First-principles data

At the GGA-PBEsol level, Mo substitutionals on Si sites at the (131) TB in C54 TiSi2 (solute coverage 1.37 nm⁻², axes a < b < c) (remark: not checked against measurements) shows a segregation energy at the most favorable site relative to the corresponding bulk TiSi2 site, negative if segregating of -0.99 eV.